Simulation summary

LDA gives Pca2₁ ZrO2 with La on 6.25% and Nb on 6.25% of the cation sites ((001) film, 0% biaxial strain, Zr28La2Nb2O64 SQS cell, homogeneous polarization switching via the tetragonal phase) (remark: not checked against measurements) a ferroelectric switching barrier of 21.2 meV per formula unit, an energy offset of the reversed-polarization state from the starting state, without dopant migration of -6.1 meV per formula unit and a spontaneous polarization Ps (half the switched charge along c) of 53.5 μC/cm2.

HSE06 on r2SCAN+rVV10 geometries predicts that wurtzite GaN co-doped with Zn (12.5% of cation sites) and W (4.17% of cation sites) (unstressed, one Ga40Zn6W2N48 SQS, +P to −P along the lowest unconstrained path located, 48 f.u. switched) (remark: not checked against measurements) has a ferroelectric switching barrier of 95.5 meV per formula unit.

r²SCAN gives polar orthorhombic (Pca21) HfO2 with Be on 3.12% of the cation sites and compensating vacancies on 1.56% of the O sites ((111) film at -2% biaxial strain, one quasi-random Hf31BeO63 cell, uniform polarization reversal with oxygen crossing the cation planes, through Pbcm) (remark: not checked against measurements) a ferroelectric switching barrier of 161.0 meV per formula unit, an energy offset of the reversed-polarization state from the starting state, without dopant migration of 11.5 meV per formula unit and a spontaneous polarization Ps (half the switched charge along c) of 69.3 μC/cm2.

HSE06 on r2SCAN+rVV10 geometries predicts that wurtzite Al0.75Sc0.25N with Mg on 8.33% of the cation sites and Ti on 8.33% of the cation sites (stress-free, one quasi-random Al28Sc12Ti4Mg4N48 cell, lowest unconstrained path found for polarization reversal in 48 formula units) (remark: not checked against measurements) has a ferroelectric switching barrier of 46.3 meV per formula unit.